Sr2MgAu3Al4 (space group C222), Pb substituting for Al (site 1 of 3), 1 in 12; PBEsol; substitutional energy: 0.88 eV
Zr₃O (space group R3̄c), S replacing O, substituted fraction x = 1/8; r2SCAN; DOS near E_F (about ±0.4 eV): 0.564 states/eV per atom
MnCr2WO8 (space group Cmmm), neutral Cr vacancy, 24-atom cell, from the pure elements; PBEsol (remark: not the ground state); ΔE_f: 4.52 eV
FePd3 (space group P63/mmc), neutral Fe-on-Pd antisite, 24-atom cell, Fe-rich; HSE06 (remark: doubtful: it includes the strain energy of another functional's geometry); ΔE_f: -0.53 eV
RhRuSrP₂ (space group I4̄m2), Hf replacing Sr, substituted fraction x = 1/5; PET-MAD-S 1.6 (machine-learned potential) (remark: doubtful: the cell's symmetry or starting geometry may have kept it from a lower structure); substitutional energy: 3.29 eV
Bi₂MgSrCs₂ (space group P4̄m2); r2SCAN; lattice parameter a: 5.404 Å; lattice constant c: 9.139 Å
Ga₄Ir₂Sr₃ (space group C2/m), (010) surface plane, 4.5-Å-thick slab; vdW-DF (remark: doubtful: it includes the strain energy of another functional's geometry); surface energy per unit area: 0.79 J m-2
Au₅CaGe₂ (space group Immm); HSE06; computed band gap E_g: 0.00 eV